Calculated properties

crystal; space group; case; functional; remark; result; experiment
rhombohedral Y3Cd2Al7; R-3m; -; r2SCAN; -; formation energy -0.40 eV/atom; -
monoclinic NaTiSe4; P21/c; +3% (010) biaxial strain, out-of-plane dimension fixed; PET-MAD-S 1.6 (machine-learned potential); -; "energy relative to the unstrained cell 8.447 meV/atom; mean in-plane stress, positive in tension 1.722 GPa"; -
trigonal Ca2PdAu3Al2; P3m1; -; HSEsol+SOC; -; theoretical band gap 0.00 eV; -
SiSe; F-43m; -; MACE-MPA-0 (machine-learned potential); doubtful: it includes the strain energy of another functional's geometry; formation energy 0.38 eV/atom; -
rhombohedral LaAlP2O6; R-3m; external pressure of 5 GPa; r2SCAN+D4; doubtful; hole mass (harmonic mean over directions) 2.836 m_e; -
monoclinic FeNbO4; P2/c; biaxially strained by +1% in the (001) plane; HSE06; -; theoretical band gap 3.20 eV; unstrained FeNbO4 (monoclinic, P2/c): optical gap = 2.04 eV (powder, diffuse reflectance)
monoclinic Pd2Ni3In2; C2/m; -; HSEsol; -; volume 13.9 Å³/atom; -
tetragonal LaTi2B2; I4/mmm; -; TM; -; density of states within about 0.2 eV of the Fermi level 0.761 states/eV per atom; -